compound  symmetry  method  Debye temperature from elastic constants [K]
VLiN2  I-42d  PBEsol  583.5
Al5Nb3  Cmmm  r2SCAN  503.0
TlV2  I4/mmm  PBEsol  372.4
Ge3Si6C  Cm  PBEsol  530.2
ZnNiAgLa  R3m  HSE06  216.4
ordered TaW0.5Mo0.5N2  Amm2  PBEsol  587.7
ordered Mg0.2Cd0.8S0.4Se0.6  R3m  PBEsol  204.9
TlGeSbBr6  P312  PBEsol  106.4
CuIr3  P4/mmm  BEEF-vdW  375.9
ordered K0.25Na0.25Li0.5BeSb0.5P0.5  Cm  PET-OMAD-S (machine-learned potential)  342.6
InCuHf2  P4/mmm  HSE06  217.4
PbLaO2Cl  I4mm  PBEsol  217.9
ZnCu2Cl4  I-42m  HISS+SOC  192.9
TaMo2TiSi4  Pmm2  PBEsol  472.7
CsMgAgSe2  Cmme  PET-OMat-S (machine-learned potential)  136.9
MnVTa  Imma  PBEsol  387.5